Simulation summary

## GaAs(100)-(2×2), ending in As-S pairs, recoil ejection of AsS from the surface, kick along the outward normal to the group AsS as a whole with ligands that it shared with its neighbours, which has 2 As-Ga and 2 S-Ga bonds to the surface and whose As is outermost, 1.28 nm² cell at 0 K, one trajectory after a recoil of 7.787 eV
r2SCAN molecular dynamics results
maximum magnitude of the restoring force acting on the outgoing AsS: 4.52 eV/Å
AsS rise at max. force: 0.900 Å
polar emission angle of AsS on clearing the surface: 8 degrees
in-plane translational energy of AsS on leaving the surface: 0.01 eV
internal kinetic energy of AsS at the moment of escape: 0.01 eV
slab kinetic energy as AsS clears the surface: 1.14 eV